Simulation summary

ZrS2, 2D form, -1.5% uniaxial strain along the shortest lattice vector by SCAN => CBM depth below vacuum 5.32 eV